Calculated properties

formula	space group	theory	average volume per atom [Å³ per atom]
AuYO3	Pbcm	r2SCAN	13.4